Formula	Functional	Relative energy (starting structure = 0) [eV]
Si: the Si(001) surface with 1 N, 3 P and 2 H added, and 3 Si removed, structure f4617f	PBEsol	-0.37